First-principles data

Compound, Space group, Case, Theory, Abbe number Vd
LiGeCl3, R-3, "gap: HSE06, wavelength: 589, thickness: 500", "an independent-particle absorption spectrum (r²SCAN, shifted to HSE06's gap)", 26.5